Simulation summary

Formula & Space group & Functional & Remark & Hole mass (harmonic mean over directions) [m_e] \\
\hline
Na3MoO4 & I-42m & GGA-PBEsol & doubtful: the gap is so narrow that the bands may be inverted & 4.029 \\
Cs2AgIrCl6 & Fm-3m & r²SCAN & - & 2.658 \\